Relaxed structures from a DFT study of Ge on Si's site next to O on C's site in SiC (P63mc)

They can include metastable forms and reference structures, such as a clean host or a free molecule. Learned potentials proposed many of the starting structures, and made any amorphous part.

A periodic cell (C199GeOSi199, charge +2), relaxed in r2SCAN:
400
Lattice="15.3894 0 0 -7.6947 13.3276 0 0 0 20.1543" pbc="T T T"
Si 6.156 5.331 -0.002
Si 9.233 5.331 -0.002
Si -4.617 7.997 -0.002
Si 4.617 7.997 -0.002
Si 7.694 7.997 -0.001
Si -6.156 10.662 -0.002
Si 6.155 10.662 -0.002
C 0 -0.001 1.888
C 3.078 -0.001 1.888
C 6.156 0 1.889
C 9.233 0 1.889
C 12.311 -0.001 1.888
C 1.54 2.665 1.889
C 4.618 2.666 1.888
C 7.694 2.666 1.889
C 10.771 2.666 1.888
C 13.849 2.665 1.889
C -3.079 5.332 1.888
C 0 5.333 1.889
C 3.079 5.332 1.888
C 6.156 5.331 1.889
C 9.233 5.331 1.889
C -4.617 7.997 1.889
C -1.54 7.998 1.888
C 1.54 7.998 1.888
C 4.617 7.997 1.889
C 7.694 7.997 1.889
C -6.156 10.662 1.889
C -3.078 10.662 1.889
C 0 10.663 1.889
C 3.078 10.662 1.889
C 6.155 10.662 1.889
Si 0 1.774 2.506
Si 3.083 1.774 2.507
Si 6.157 1.777 2.515
Si 9.232 1.777 2.515
Si 12.306 1.774 2.507
Si -1.542 4.444 2.506
Si 1.541 4.444 2.506
Si 4.619 4.443 2.514
Si 7.694 4.443 2.516
Si 10.77 4.443 2.514
Si -3.079 7.11 2.514
Si 0 7.114 2.507
Si 3.079 7.11 2.514
Si 6.156 7.109 2.516
Si 9.233 7.109 2.516
Si -4.617 9.774 2.516
Si -1.539 9.776 2.515
Si 1.539 9.776 2.515
Si 4.617 9.774 2.516
Si 7.694 9.773 2.516
Si -6.155 12.437 2.514
Si -3.077 12.438 2.515
Si 0 12.439 2.516
Si 3.076 12.438 2.515
Si 6.155 12.437 2.514
C 0 1.776 4.413
C 3.087 1.772 4.41
C 6.157 1.777 4.415
C 9.232 1.777 4.415
C 12.302 1.772 4.41
C -1.54 4.443 4.413
C 1.54 4.443 4.413
C 4.617 4.443 4.415
C 7.694 4.443 4.415
C 10.772 4.443 4.415
C -3.078 7.109 4.415
C 0 7.119 4.41
C 3.078 7.109 4.415
C 6.156 7.108 4.415
C 9.233 7.108 4.415
C -4.617 9.774 4.415
C -1.539 9.775 4.415
C 1.539 9.775 4.415
C 4.616 9.774 4.415
C 7.694 9.774 4.415
C -6.156 12.439 4.415
C -3.077 12.438 4.415
C 0 12.439 4.415
C 3.076 12.438 4.415
C 6.155 12.439 4.415
Si 6.157 0 5.035
Si 9.232 0 5.035
Si 1.553 2.657 4.992
Si 4.624 2.667 5.032
Si 7.694 2.667 5.035
Si 10.765 2.667 5.032
Si 13.836 2.657 4.992
Si 0 5.348 4.992
Si 3.084 5.335 5.029
Si 6.158 5.333 5.034
Si 9.231 5.333 5.034
Si 12.305 5.335 5.029
Si -1.544 8.003 5.032
Si 1.543 8.003 5.032
Si 4.619 7.998 5.034
Si 7.694 7.997 5.035
Si 10.77 7.998 5.034
Si -3.079 10.662 5.035
Si 0 10.664 5.035
Si 3.078 10.662 5.035
Si 6.156 10.659 5.034
Si 9.233 10.659 5.034
Si -4.614 13.321 5.032
Si 4.614 13.321 5.032
Si 7.694 13.32 5.029
C 0 -0.001 6.928
C 6.156 0 6.927
C 9.233 0 6.927
C 1.599 2.631 6.915
C 13.79 2.631 6.915
C 4.625 2.665 6.928
C 7.694 2.666 6.928
C 10.764 2.665 6.928
C -3.079 5.332 6.928
C 3.078 5.332 6.928
C 6.156 5.332 6.927
C 9.233 5.332 6.927
C 0 5.401 6.915
C -4.618 7.997 6.927
C -1.543 8.004 6.928
C 1.542 8.004 6.928
C 4.617 7.997 6.927
C 7.694 7.997 6.927
C -6.156 10.662 6.927
C -3.078 10.662 6.928
C 0 10.663 6.927
C 3.077 10.662 6.928
C 6.155 10.662 6.927
C -4.612 13.321 6.928
C 4.612 13.321 6.928
Ge 0 3.554 7.353
Si 1.547 0.861 7.549
Si 13.841 0.861 7.549
Si 3.106 3.561 7.549
Si 12.282 3.561 7.549
Si -1.559 6.241 7.549
Si 1.559 6.241 7.549
Si 4.622 0.886 7.556
Si 7.694 0.889 7.557
Si 10.767 0.886 7.556
Si 6.162 3.556 7.555
Si 9.227 3.556 7.555
Si 4.624 6.224 7.556
Si 7.694 6.222 7.557
Si 10.765 6.224 7.556
Si -3.083 8.89 7.555
Si 0 8.892 7.556
Si 3.083 8.89 7.555
Si 6.157 8.884 7.557
Si 9.232 8.884 7.557
Si -4.615 11.544 7.555
Si 4.615 11.544 7.555
Si 7.694 11.542 7.556
Si -1.539 11.551 7.557
Si 1.538 11.551 7.557
C 1.52 0.909 9.45
C 4.614 0.89 9.453
C 7.694 0.889 9.453
C 10.775 0.89 9.453
C 13.869 0.909 9.45
C 3.051 3.56 9.45
C 6.15 3.556 9.453
C 9.238 3.556 9.453
C 12.338 3.56 9.45
C -1.531 6.194 9.45
C 1.531 6.194 9.45
C 4.614 6.219 9.454
C 7.694 6.22 9.453
C 10.775 6.219 9.454
C -3.077 8.88 9.453
C 0 8.883 9.453
C 3.077 8.88 9.453
C 6.155 8.885 9.453
C 9.233 8.885 9.453
C -4.621 11.554 9.453
C -1.54 11.551 9.453
C 1.539 11.551 9.453
C 4.621 11.554 9.453
C 7.694 11.553 9.454
O 0 3.554 9.599
Si 1.617 2.62 10.13
Si 13.771 2.62 10.13
Si 4.626 2.659 10.084
Si 7.694 2.663 10.08
Si 10.763 2.659 10.084
Si 3.089 5.338 10.09
Si 6.158 5.333 10.081
Si 9.231 5.333 10.081
Si 12.3 5.338 10.09
Si 0 5.423 10.131
Si -1.538 8.009 10.084
Si 1.537 8.009 10.084
Si 4.619 7.998 10.081
Si 7.694 7.997 10.08
Si 10.77 7.998 10.081
Si -3.076 10.663 10.08
Si 0 10.666 10.079
Si 3.076 10.663 10.08
Si 6.156 10.659 10.081
Si 9.233 10.659 10.081
Si -4.606 13.323 10.084
Si -1.536 13.326 10.079
Si 1.535 13.326 10.079
Si 4.606 13.323 10.084
Si 7.694 13.315 10.09
C 0 -0.001 11.969
C 3.076 0.001 11.966
C 6.155 0 11.966
C 9.234 0 11.966
C 12.313 0.001 11.966
C -1.53 2.671 11.968
C 1.529 2.671 11.968
C 4.615 2.667 11.966
C 7.694 2.667 11.966
C 10.774 2.667 11.966
C -3.079 5.332 11.969
C 0 5.321 11.968
C 3.079 5.332 11.969
C 6.156 5.332 11.967
C 9.233 5.332 11.967
C -4.618 7.997 11.967
C -1.539 7.995 11.966
C 1.539 7.995 11.966
C 4.617 7.997 11.967
C 7.694 7.997 11.966
C -6.156 10.662 11.967
C -3.079 10.662 11.966
C 0 10.662 11.966
C 3.078 10.662 11.966
C 6.156 10.662 11.967
Si 0 1.763 12.613
Si 3.091 1.77 12.609
Si 6.159 1.775 12.601
Si 9.23 1.775 12.601
Si 12.298 1.77 12.609
Si -1.552 4.45 12.613
Si 1.551 4.45 12.613
Si 4.623 4.444 12.604
Si 7.694 4.443 12.601
Si 10.766 4.444 12.604
Si -3.083 7.113 12.604
Si 0 7.124 12.609
Si 3.082 7.113 12.604
Si 6.157 7.109 12.601
Si 9.232 7.109 12.601
Si -4.618 9.774 12.601
Si -1.54 9.778 12.601
Si 1.539 9.778 12.601
Si 4.617 9.774 12.601
Si 7.694 9.772 12.601
Si -6.154 12.433 12.604
Si -3.075 12.437 12.601
Si 0 12.439 12.6
Si 3.074 12.437 12.601
Si 6.154 12.433 12.604
C 0 1.777 14.494
C 3.075 1.778 14.493
C 6.155 1.778 14.492
C 9.234 1.778 14.492
C 12.313 1.778 14.493
C -1.539 4.443 14.494
C 1.538 4.443 14.494
C 4.617 4.443 14.493
C 7.694 4.443 14.493
C 10.772 4.443 14.493
C -3.079 7.108 14.493
C 0 7.106 14.493
C 3.078 7.108 14.493
C 6.156 7.108 14.493
C 9.233 7.108 14.493
C -4.617 9.774 14.493
C -1.539 9.773 14.492
C 1.539 9.773 14.492
C 4.617 9.774 14.493
C 7.694 9.774 14.493
C -6.156 12.439 14.493
C -3.079 12.44 14.492
C 0 12.439 14.492
C 3.078 12.44 14.492
C 6.156 12.439 14.493
Si 6.156 0 15.118
Si 9.233 0 15.118
Si -1.54 2.665 15.123
Si 1.539 2.665 15.123
Si 4.619 2.667 15.12
Si 7.694 2.667 15.119
Si 10.77 2.667 15.12
Si 0 5.332 15.123
Si 3.081 5.333 15.122
Si 6.157 5.333 15.119
Si 9.232 5.333 15.119
Si 12.307 5.333 15.122
Si -1.542 7.998 15.12
Si 1.541 7.998 15.12
Si 4.619 7.998 15.119
Si 7.694 7.997 15.119
Si 10.77 7.998 15.119
Si -3.079 10.662 15.119
Si 0 10.663 15.118
Si 3.078 10.662 15.119
Si 6.156 10.66 15.119
Si 9.233 10.66 15.119
Si -4.617 13.325 15.12
Si 4.616 13.325 15.12
Si 7.694 13.323 15.122
C 0 0 17.006
C 3.078 0.001 17.005
C 6.156 0 17.005
C 9.233 0 17.005
C 12.311 0.001 17.005
C -1.539 2.666 17.006
C 1.539 2.666 17.006
C 4.616 2.665 17.005
C 7.694 2.666 17.005
C 10.773 2.666 17.005
C -3.078 5.331 17.006
C 0 5.331 17.006
C 3.078 5.331 17.006
C 6.156 5.331 17.005
C 9.233 5.331 17.005
C -4.617 7.997 17.005
C -1.539 7.997 17.005
C 1.538 7.997 17.005
C 4.617 7.997 17.005
C 7.694 7.997 17.006
C -6.156 10.662 17.005
C -3.078 10.662 17.005
C 0 10.662 17.005
C 3.077 10.662 17.005
C 6.155 10.662 17.005
Si 1.539 0.887 17.636
Si 4.618 0.888 17.636
Si 7.694 0.889 17.636
Si 10.771 0.888 17.636
Si 13.85 0.887 17.636
Si 0 3.554 17.637
Si 3.079 3.554 17.636
Si 6.156 3.555 17.636
Si 9.233 3.555 17.636
Si 12.31 3.554 17.636
Si -1.54 6.221 17.636
Si 1.54 6.221 17.636
Si 4.618 6.221 17.636
Si 7.694 6.22 17.637
Si 10.771 6.221 17.636
Si -3.079 8.886 17.636
Si 0 8.886 17.636
Si 3.078 8.886 17.636
Si 6.156 8.885 17.637
Si 9.233 8.885 17.637
Si -4.617 11.55 17.636
Si 4.616 11.55 17.636
Si 7.694 11.549 17.636
Si -1.539 11.551 17.636
Si 1.539 11.551 17.636
C 1.539 0.888 19.531
C 4.617 0.889 19.53
C 7.694 0.889 19.531
C 10.772 0.889 19.53
C 13.85 0.888 19.531
C 0 3.554 19.531
C 3.078 3.554 19.531
C 6.156 3.554 19.53
C 9.233 3.554 19.53
C 12.311 3.554 19.531
C -1.539 6.22 19.531
C 1.539 6.22 19.531
C 4.617 6.22 19.531
C 7.694 6.22 19.531
C 10.772 6.22 19.531
C -3.078 8.885 19.53
C 0 8.886 19.53
C 3.078 8.885 19.53
C 6.156 8.885 19.531
C 9.233 8.885 19.531
C -4.617 11.551 19.53
C -1.539 11.551 19.531
C 1.539 11.551 19.531
C 4.617 11.551 19.53
C 7.694 11.551 19.531
Si 1.54 2.665 20.149
Si 13.849 2.665 20.149
Si 0 5.332 20.149
Si 0 -0.001 20.151
Si 3.079 -0.001 20.151
Si 6.156 0 20.152
Si 9.233 0 20.152
Si 12.31 -0.001 20.151
Si 4.618 2.666 20.151
Si 7.694 2.665 20.152
Si 10.771 2.666 20.151
Si -3.079 5.332 20.151
Si 3.079 5.332 20.151
Si -1.54 7.998 20.151
Si 1.539 7.998 20.151
Si -3.078 10.662 20.152
Si 0 10.663 20.152
Si 3.077 10.662 20.152

A periodic cell (C199GeOSi199, charge +1, net moment 1 μB), relaxed in r2SCAN:
400
Lattice="15.3894 0 0 -7.6947 13.3276 0 0 0 20.1543" pbc="T T T"
Si 0 0 0
Si 3.078 0 0.001
Si 6.155 0 0
Si 9.234 0 -0.002
Si 12.311 0 -0.002
Si -1.54 2.666 0.001
Si 1.539 2.666 0.003
Si 4.616 2.666 0.003
Si 7.695 2.666 0.001
Si 10.772 2.665 -0.001
Si -3.078 5.331 -0.002
Si 0 5.332 0
Si 3.078 5.332 0
Si 6.156 5.332 0
Si 9.233 5.331 -0.002
Si -6.156 10.662 -0.002
Si -3.078 10.662 -0.002
C -1.539 2.664 1.89
C 1.54 2.663 1.894
C 4.615 2.663 1.894
C 7.694 2.664 1.89
C 10.772 2.664 1.889
C -3.078 5.329 1.888
C 0 5.329 1.889
C 3.078 5.33 1.889
C 6.155 5.329 1.889
C 9.233 5.329 1.888
C -1.539 7.994 1.888
C 1.539 7.996 1.888
C 4.616 7.996 1.888
C 7.694 7.994 1.888
C 10.772 7.994 1.888
C -3.078 10.66 1.89
C 0 10.661 1.888
C 3.078 10.661 1.887
C 6.155 10.661 1.888
C 9.233 10.66 1.89
C -7.694 13.326 1.891
C -4.617 13.324 1.892
C -1.54 13.326 1.891
C 1.539 13.326 1.888
C 4.617 13.326 1.888
Si -0.001 1.776 2.519
Si 3.078 1.771 2.525
Si 6.156 1.776 2.519
Si 9.233 1.775 2.518
Si 12.311 1.775 2.518
Si -1.539 4.441 2.518
Si 1.54 4.441 2.518
Si 4.616 4.441 2.518
Si 7.694 4.441 2.518
Si 10.772 4.44 2.517
Si -3.077 7.105 2.515
Si 0.001 7.106 2.516
Si 3.078 7.107 2.517
Si 6.154 7.106 2.516
Si 9.233 7.105 2.515
Si -4.617 9.769 2.513
Si -1.537 9.77 2.514
Si 1.539 9.772 2.516
Si 4.616 9.772 2.516
Si 7.692 9.77 2.514
Si -6.156 12.437 2.518
Si -3.079 12.437 2.518
Si 0.001 12.437 2.516
Si 3.078 12.438 2.517
Si 6.155 12.437 2.516
C 0 1.774 4.415
C 3.078 1.764 4.431
C 6.155 1.774 4.415
C 9.233 1.775 4.415
C 12.312 1.775 4.415
C -1.538 4.439 4.415
C 1.54 4.439 4.414
C 4.615 4.439 4.414
C 7.693 4.439 4.415
C 10.772 4.439 4.414
C -3.077 7.103 4.413
C 0.002 7.104 4.413
C 3.078 7.106 4.414
C 6.153 7.104 4.413
C 9.232 7.103 4.413
C -4.617 9.767 4.412
C -1.536 9.767 4.413
C 1.539 9.772 4.414
C 4.616 9.772 4.414
C 7.691 9.767 4.413
C -6.156 12.433 4.422
C -3.078 12.433 4.422
C 0 12.436 4.413
C 3.078 12.437 4.414
C 6.155 12.436 4.413
Si 6.159 -0.001 5.032
Si 15.385 -0.001 5.032
Si 1.538 2.664 5.037
Si 4.618 2.664 5.037
Si 7.695 2.663 5.037
Si 10.772 2.662 5.036
Si 13.85 2.663 5.037
Si 0.001 5.327 5.035
Si 3.078 5.33 5.036
Si 6.154 5.327 5.035
Si 9.233 5.325 5.035
Si 12.312 5.325 5.035
Si -1.536 7.988 5.031
Si 1.54 7.994 5.035
Si 4.616 7.994 5.035
Si 7.691 7.988 5.031
Si 10.772 7.987 5.03
Si -3.073 10.651 5.019
Si 0.002 10.66 5.033
Si 3.078 10.661 5.035
Si 6.153 10.66 5.033
Si 9.229 10.651 5.019
Si -4.617 13.312 5.049
Si 1.54 13.326 5.035
Si 4.616 13.326 5.035
C -1.538 2.662 6.928
C 1.541 2.664 6.924
C 4.614 2.664 6.924
C 7.693 2.662 6.928
C 10.772 2.661 6.927
C 0.003 5.328 6.925
C 3.078 5.331 6.927
C 6.152 5.328 6.925
C 9.232 5.325 6.926
C 12.313 5.325 6.926
C -1.534 7.986 6.922
C 1.539 7.996 6.926
C 4.616 7.996 6.926
C 7.69 7.986 6.922
C 10.772 7.985 6.925
C -3.071 10.642 6.924
C 9.227 10.642 6.924
C -0.002 10.659 6.926
C 3.078 10.661 6.926
C 6.158 10.659 6.926
C -1.537 13.325 6.923
C 1.539 13.325 6.925
C 4.616 13.325 6.925
C 7.693 13.325 6.923
C -4.617 13.291 6.99
Si -3.071 8.856 7.547
Si 9.227 8.856 7.547
Si -4.617 11.483 7.476
Si -1.536 11.552 7.542
Si 7.692 11.552 7.542
Si 1.523 0.895 7.557
Si 4.632 0.895 7.557
Si 7.699 0.887 7.557
Si 10.772 0.886 7.556
Si 13.846 0.887 7.557
Si 9.233 3.548 7.557
Si 12.311 3.548 7.557
Si -0.001 3.554 7.558
Si 3.078 3.556 7.557
Si 6.156 3.554 7.558
Si -1.536 6.209 7.555
Si 1.539 6.219 7.557
Si 4.616 6.219 7.557
Si 7.691 6.209 7.555
Si 10.772 6.205 7.555
Si 0.001 8.881 7.554
Si 3.078 8.884 7.556
Si 6.154 8.881 7.554
Si 1.539 11.55 7.554
Si 4.616 11.55 7.554
O -4.617 11.103 9.266
C 1.464 0.955 9.436
C 4.691 0.955 9.436
C -3.069 8.846 9.447
C 9.224 8.846 9.447
C -1.583 11.556 9.439
C 7.738 11.556 9.439
C 7.7 0.885 9.453
C 10.772 0.885 9.452
C 13.844 0.885 9.453
C 9.234 3.548 9.453
C 12.311 3.548 9.453
C -0.011 3.573 9.455
C 3.078 3.566 9.455
C 6.166 3.573 9.455
C -1.54 6.213 9.451
C 1.537 6.226 9.453
C 4.618 6.226 9.453
C 7.695 6.213 9.451
C 10.772 6.204 9.451
C -0.004 8.886 9.451
C 3.078 8.888 9.452
C 6.16 8.886 9.451
C 1.53 11.551 9.451
C 4.625 11.551 9.451
Si 6.166 0.012 10.083
Si 9.236 0.001 10.078
Si 12.308 0.001 10.078
Si 15.379 0.012 10.083
Si -1.54 2.667 10.079
Si 1.526 2.707 10.087
Si 4.629 2.707 10.087
Si 7.695 2.667 10.079
Si 10.772 2.661 10.078
Si -0.002 5.339 10.079
Si 3.078 5.343 10.079
Si 6.157 5.339 10.079
Si 9.231 5.321 10.077
Si 12.313 5.321 10.077
Si -1.526 7.975 10.078
Si 1.54 8 10.077
Si 4.615 8 10.077
Si 7.681 7.975 10.078
Si 10.772 7.966 10.079
Si -3.033 10.58 10.067
Si 9.188 10.58 10.067
Si -0.007 10.659 10.075
Si 3.078 10.662 10.076
Si 6.162 10.659 10.075
Ge 3.078 0.179 10.165
C -6.129 10.676 11.93
C -3.106 10.676 11.93
C 0.004 0.004 11.967
C 6.151 0.004 11.967
C 9.233 0.002 11.966
C 12.312 0.002 11.966
C -1.538 2.667 11.967
C 1.537 2.681 11.975
C 4.618 2.681 11.975
C 7.693 2.667 11.967
C 10.772 2.665 11.966
C -3.078 5.33 11.965
C -0.002 5.339 11.968
C 3.078 5.34 11.969
C 6.157 5.339 11.968
C 9.233 5.33 11.965
C -1.542 7.999 11.964
C 1.537 8.003 11.965
C 4.618 8.003 11.965
C 7.697 7.999 11.964
C 10.772 7.992 11.963
C -0.008 10.668 11.96
C 3.078 10.667 11.964
C 6.163 10.668 11.96
C 3.078 0.035 12.089
Si 0.001 1.787 12.604
Si 3.078 1.82 12.637
Si 6.154 1.787 12.604
Si 9.233 1.779 12.599
Si 12.312 1.779 12.599
Si -1.538 4.445 12.599
Si 7.693 4.445 12.599
Si 10.772 4.441 12.598
Si 1.536 4.457 12.605
Si 4.619 4.457 12.605
Si -3.077 7.103 12.598
Si 0.001 7.113 12.601
Si 3.078 7.116 12.599
Si 6.155 7.113 12.601
Si 9.232 7.103 12.598
Si -4.617 9.765 12.596
Si -1.541 9.775 12.586
Si 1.538 9.778 12.595
Si 4.617 9.778 12.595
Si 7.696 9.775 12.586
Si -6.16 12.45 12.615
Si -3.074 12.45 12.615
Si 0 12.445 12.599
Si 3.078 12.443 12.599
Si 6.155 12.445 12.599
C 0.002 1.781 14.497
C 3.078 1.799 14.521
C 6.153 1.781 14.497
C 9.233 1.78 14.493
C 12.312 1.78 14.493
C -1.539 4.445 14.493
C 7.694 4.445 14.493
C 10.772 4.444 14.492
C 1.538 4.452 14.498
C 4.618 4.452 14.498
C -3.079 7.109 14.491
C -0.002 7.114 14.493
C 3.078 7.115 14.493
C 6.157 7.114 14.493
C 9.234 7.109 14.491
C -4.617 9.777 14.486
C -1.546 9.78 14.48
C 1.537 9.779 14.489
C 4.619 9.779 14.489
C 7.702 9.78 14.48
C -6.16 12.438 14.5
C -3.074 12.438 14.5
C -0.001 12.444 14.491
C 3.078 12.443 14.492
C 6.156 12.444 14.491
Si -0.003 0.004 15.122
Si 3.078 0.009 15.12
Si 6.158 0.004 15.122
Si 9.234 0.004 15.117
Si 12.311 0.004 15.117
Si -1.539 2.669 15.119
Si 1.536 2.678 15.13
Si 4.62 2.678 15.13
Si 7.695 2.669 15.119
Si 10.772 2.667 15.117
Si -3.078 5.332 15.117
Si -0.002 5.337 15.12
Si 3.078 5.339 15.121
Si 6.157 5.337 15.12
Si 9.234 5.332 15.117
Si -4.617 7.997 15.115
Si -1.541 8 15.113
Si 1.538 8.002 15.117
Si 4.617 8.002 15.117
Si 7.697 8 15.113
Si -6.155 10.665 15.121
Si -3.079 10.665 15.121
Si -0.002 10.667 15.112
Si 3.078 10.666 15.115
Si 6.157 10.667 15.112
C 0 0.003 17.008
C 3.078 0.003 17.007
C 6.156 0.003 17.008
C 9.233 0.002 17.005
C 12.312 0.002 17.005
C -1.539 2.668 17.007
C 1.536 2.671 17.014
C 4.619 2.671 17.014
C 7.695 2.668 17.007
C 10.772 2.667 17.005
C -3.078 5.333 17.005
C -0.001 5.334 17.007
C 3.078 5.335 17.008
C 6.157 5.334 17.007
C 9.234 5.333 17.005
C -4.617 7.999 17.003
C -1.54 8 17.002
C 1.538 8 17.004
C 4.617 8 17.004
C 7.696 8 17.002
C -6.155 10.663 17.006
C -3.079 10.663 17.006
C -0.003 10.664 17.001
C 3.078 10.664 17.003
C 6.158 10.664 17.001
Si 1.538 0.892 17.639
Si 4.617 0.892 17.639
Si 7.695 0.891 17.637
Si 10.772 0.89 17.635
Si 13.85 0.891 17.638
Si -0.002 3.558 17.641
Si 3.078 3.558 17.641
Si 6.157 3.558 17.641
Si 9.234 3.555 17.636
Si 12.311 3.555 17.636
Si -1.54 6.222 17.635
Si 1.538 6.223 17.637
Si 4.617 6.223 17.637
Si 7.695 6.222 17.635
Si 10.772 6.22 17.635
Si -3.079 8.886 17.636
Si -0.001 8.887 17.634
Si 3.078 8.887 17.635
Si 6.156 8.887 17.634
Si 9.234 8.886 17.636
Si -4.617 11.553 17.637
Si -1.539 11.552 17.636
Si 1.538 11.552 17.633
Si 4.617 11.552 17.633
Si 7.695 11.552 17.636
C 1.539 0.889 19.534
C 4.616 0.889 19.534
C 7.694 0.889 19.532
C 10.772 0.888 19.53
C 13.851 0.889 19.532
C -0.001 3.555 19.535
C 3.078 3.555 19.535
C 6.156 3.555 19.535
C 9.233 3.554 19.531
C 12.311 3.554 19.531
C -1.54 6.22 19.53
C 1.538 6.22 19.532
C 4.617 6.22 19.532
C 7.695 6.22 19.53
C 10.772 6.22 19.53
C -3.078 8.885 19.531
C -0.001 8.886 19.529
C 3.078 8.886 19.53
C 6.156 8.886 19.529
C 9.234 8.885 19.531
C -4.617 11.551 19.532
C -1.54 11.551 19.531
C 1.538 11.551 19.529
C 4.617 11.551 19.529
C 7.695 11.551 19.531
Si -4.617 7.995 20.152
Si -1.539 7.996 20.152
Si 1.539 7.997 20.152
Si 4.616 7.997 20.152
Si 7.694 7.996 20.152
Si 0 10.662 20.152
Si 3.078 10.662 20.151
Si 6.155 10.662 20.152
